Calculated properties

| Formula | Space group | Case | Method | Remark | Result |
|---|---|---|---|---|---|
| t-ZrO2 | - | substitutional Si impurity at the Zr site | r²SCAN | - | unpaired electrons (charge -2) 0.0 |
| CoCl2 on Al/Co-terminated CoAl(110) with 6.6 preadsorbed Cl atoms/nm² | - | 0.91 nm² surface supercell | rev-vdW-DF2 | - | shortest bond from adsorbate Co to surface Co 2.23 Å; shortest bond from adsorbate Co to surface Al 2.46 Å; shortest bond from adsorbate Cl to surface Co 2.32 Å; longest Co-Cl bond length within the adsorbate 2.24 Å |
| interstitial O2 in amorphous Ga-Zn-O (Ga:Zn = 2:1) | - | void-adjacent site where it sits as triplet O2 in charge state 0, neither O bonded to a metal | DD-PBE0 | a learned potential made the glass; not checked against measurements, and a related check on crystals missed; one site in one model | effective correlation energy U -0.32 eV |
| gaseous Si(CH2tBu)(OMe)3 | - | name: trimethoxy(neopentyl)silane | binary-encounter-Bethe (BEB) theory on Hartree-Fock orbitals with an ωB97M-V threshold | this method missed its lab check | peak total electron-impact ionization cross section 27.9 Å² |
| amorphous In-Zn oxide (In:Zn = 2:1) | - | O atom (bonded to 3 In and 1 Zn; 2.94 Å from the defect) at an O vacancy (charge +2; the missing O was bonded to 3 In; nearest metals In at 2.1 Å, In at 2.5 Å, In at 2.8 Å, Zn at 3.0 Å and Zn at 3.3 Å) | r²SCAN | such values missed their lab check; a learned potential made the glass; includes a lasting rearrangement of the glass | quadrupole coupling C_Q of ¹⁷O -1.34 MHz; field-gradient asymmetry η 0.76 |
| Al7BN8 | Cm | vanadium (V, which isn't a vacancy) on B's site, an ordered alloy | G0W0 from r2SCAN + r2SCAN relaxation energies | less sure for a partly filled d or f shell; the host's gap may be too narrow; not converged with the cell's size; not checked against measurements | transition level above valence band (+2/+1) 1.67 eV |
| amorphous In-Ga-O with In:Ga = 1:1 | - | O atom (neighbours Ga at 1.99 Å (which has 5 O), In at 2.15 Å (5 O), In at 2.18 Å (6 O), In at 2.45 Å (5 O); 2.8 Å from the defect) at an O vacancy (charge +2; the missing O was bonded to 3 In; nearest metals In at 2.7 Å, In at 2.7 Å, Ga at 2.8 Å, In at 2.9 Å and In at 3.2 Å) | HSE06 ΔSCF on r2SCAN geometries | not checked against measurements; a learned potential made the glass; without the cell's charged background, about 0.2 eV higher per unit of positive charge | core-level O 1s binding-energy shift (relative to its element's mean in the defect-free film) -0.13 eV |
| aqueous [Hf(H2P2O7)(OH)2(H2O)4] | - | capped trigonal prismatic, singlet, ligand bound by 1 phosphoryl O, protonated at phosphoryl O ×2; ligand, in any protonation state: pyrophosphate | B3LYP-D4/C-PCM with no outer waters | - | O-H bond length of the most positive H 0.972 Å; zero-point energy 467.3 kJ/mol; coordination number of Hf 7 |
| reaction Si(OH)3-OAl(OH)2(H2O) + H2O (aqueous Si–O cleavage, Al silicate cluster model) | - | associative pathway in pure water, 3 extra explicit H2O | B3LYP-D4/C-PCM | this method missed its lab check; the metal has fewer neighbors than in many solids, so may react far more easily than its film; the metal may hold too few waters; forms with a further bridge, which can be much lower, were left out | Gibbs energy rise at 25 °C (between the two points that set ωB97M-V's barrier) 86.5 kJ/mol |
| amorphous SiC:H with a hydrogen content of 42 at.% (simulation cell Si40C44H60) | - | reaction Si-C + HBr → Si-Br + H-C of one molecule with one Si-C bond, at one 1.88 Å bond picked as typical, with the attacked Si bonded to 3 C and 1 Si, and the leaving C to 2 H and 2 Si at angles of 101°, 113° and 116° to the bond | rev-vdW-DF2 on r2SCAN+rVV10 geometries | not checked against measurements; the glass is a bond-switching model | energy of the molecule beside the bond before it reacts (relative to the free gas and the empty glass) 1.64 eV |
| OH-terminated α-cristobalite SiO2(101) with 4.9 single Si-OH groups per nm² | - | band of the O-H stretch of weakly hydrogen-bonded OH bonded to Si (the lower in wavenumber of 2 such; one mode per cell) at the reacting site before the step Mg-O-H* + Hf(NMe2)4 → Mg-O-Hf(NMe2)3* + HNMe2 (earlier: MgCp2 binds at O-H and loses Cp as CpH, then H2O replaces the grafted group's Cp with OH, releasing CpH), 1.6 nm² supercell | rev-vdW-DF2 | other bonds also changed, which the equation doesn't show | mean length of the stretching bonds 0.984 Å |
| bare Rh(111) | - | Cl atom (in Cl2Ti; bonded to Ti, and to Rh of the surface; one of 2 alike) of the adsorbed product of the step TiCl3* → TiCl2* + Cl* (earlier: TiCl4 dissociates at its bond to Cl), coverage 1.01 per nm² | RPBE ΔSCF on r2SCAN+rVV10 geometries | its lab check passed, but had no case like this; the product may have lower forms | core-level Cl 2p3/2 binding energy (from the Fermi level, calibrated to one measured line) 198.46 eV |
| m-HfO2 | - | H–O defect pair (H_{i}–O_{i}), overall spin moment 1 μB when the defect charge is +2, 0 μB when it is +1, metastable arrangement when it is +2 | HISS | the pair isn't bound at some charges; the carrier changes its orbital on the way; one charge is only metastable; the host also self-traps holes; from an extrapolated curve; such barriers missed their lab check, and real ones can be far lower | Marcus capture barrier (hole capture at charge +1) 0.10 eV |
| adsorbate-free Cu(111) | - | C atom (in CH3N; bonded to 3 H and N) of the adsorbed product of the step NMe2* → NMe* + CH3* (earlier: NMe2 is adsorbed alone), areal coverage of 1.14 per square nanometer | r2SCAN on r2SCAN+rVV10 geometries | the product may have lower forms | Bader charge of C (ground state) 0.42 e; Bader charge of C (with the core hole, counting its charge) -0.73 e; adsorbate's gain of Bader electrons with the core hole (which overstates the charge transfer) 0.61 |
| θ-TaN | - | diffusion of N-site As via N vacancies, path: the lowest for long-range travel within one plane | GGA-PBEsol | a doubtful electronic state; not checked against measurements | migration barrier 4.76 eV |
| h-BN | #194 | Be–C defect pair (Be_{B}–C_{N}), q = 0, S = 1, approximately C2v symmetry, experimental lattice | r2SCAN on HSE06 geometries | the ground state is unsure | net spin on all the B atoms 0.13 electrons; net spin on all the Be atoms 0.17 electrons; net spin on all the C atoms 1.23 electrons; net spin on all the N atoms 0.47 electrons |